Calculated properties

Within PBE, C1 Ge1 Si2 (Cm, no. 8) (-3.6% (010) biaxial strain) is found to have a lattice constant a of 11.10 Å, a lattice constant b of 3.534 Å, a lattice constant c of 6.024 Å, a density of 4.013 g/cm³, a mean distance to the nearest neighbour of 2.005 Å and a shortest distance from C to its first shell of neighbours of 1.879 Å. Sr2MnS4 (I4/mmm) (+3.6% biaxial strain in the (001) plane) was studied in PBEsol, where its lattice constant a equals 4.700 Å, its lattice constant c equals 14.40 Å, its density equals 3.741 g/cm³, its mean distance to the nearest neighbour equals 2.494 Å, its shortest distance from Sr to its first shell of neighbours equals 2.884 Å and its longest distance from Sr to its first shell of neighbours equals 3.341 Å. Ag1 O1 Sb1 Te1 (P3m1, no. 156) (P = 6 GPa) was studied in PBE+D3(BJ), where its lattice constant a equals 3.183 Å, its lattice constant c equals 25.67 Å, its density equals 8.252 g/cm³, its mean distance to the nearest neighbour equals 2.427 Å, its shortest distance from Ag to its first shell of neighbours equals 2.325 Å and its longest distance from Ag to its first shell of neighbours equals 2.952 Å. Cr3 Rh2 Sn2 (P63/mmc, no. 194) was studied in PBE, where its lattice constant a equals 4.367 Å and its lattice constant c equals 14.70 Å. Cs1 F5 Mn1 (Pmc21, no. 26) was studied in PBE+U, where its lattice constant a equals 5.499 Å, its lattice constant b equals 8.140 Å and its lattice constant c equals 11.53 Å. Within PBEsol, Pb3 S1 Se2 (Immm, no. 71) is found to have a lattice constant a of 4.259 Å, a lattice constant b of 6.034 Å, a lattice constant c of 12.79 Å, a density of 8.204 g/cm³ and a mean distance to the nearest neighbour of 2.987 Å. Measurements on unstrained Mg (P63/mmc) find a = 3.2, c = 5.2 Å. Measurements on unstrained Mg (hex, P63/mmc) find a density of 1.74 g/cm³. Within PBEsol, hcp Mg (P63/mmc, no. 194) (-2.4% (11-20) biaxial strain) is found to have a lattice constant a of 3.133 Å, a lattice constant c of 5.029 Å, a density of 1.851 g/cm³, a mean distance to the nearest neighbour of 3.104 Å, a shortest distance from Mg to its first shell of neighbours of 3.104 Å and a longest distance from Mg to its first shell of neighbours of 3.231 Å. Within PBEsol, Ge1 Ni2 Si1 (P21/m, no. 11) (P = 7.5 GPa) is found to have a lattice constant a of 5.120 Å, a lattice constant b of 3.381 Å, a lattice constant c of 5.532 Å, a density of 7.563 g/cm³, a mean distance to the nearest neighbour of 2.269 Å and a shortest distance from Si to its first shell of neighbours of 2.245 Å. Within PBEsol, Hf2TaGeO8 (Pmm2) is found to have a lattice constant a of 3.512 Å, a lattice constant b of 3.518 Å, a lattice constant c of 10.36 Å, a density of 9.578 g/cm³ and a mean distance to the nearest neighbour of 2.005 Å. In the lab, Ge2 Sb2 Te5 (phase not stated) shows a density of 6.15 g/cm³ (approximate). Ge2 Sb2 Te5 (Cm, no. 8) was studied in PBEsol, where its lattice constant a equals 13.34 Å, its lattice constant b equals 6.007 Å, its lattice constant c equals 9.428 Å, its density equals 6.346 g/cm³, its mean distance to the nearest neighbour equals 2.846 Å and its β of the conventional cell equals 134.7 °. PtNi2 (Immm) was studied in PBEsol, where its lattice constant a equals 2.635 Å, its lattice constant b equals 3.558 Å, its lattice constant c equals 7.733 Å, its density equals 14.31 g/cm³ and its mean distance to the nearest neighbour equals 2.537 Å. Al1 Au1 Se1 Te1 (Pmm2, no. 25) (P = 4 GPa) was studied in PBE+D3(BJ), where its lattice constant a equals 4.008 Å, its lattice constant b equals 4.037 Å, its lattice constant c equals 5.373 Å, its density equals 8.222 g/cm³, its mean distance to the nearest neighbour equals 2.629 Å and its shortest distance from Te to its first shell of neighbours equals 2.715 Å.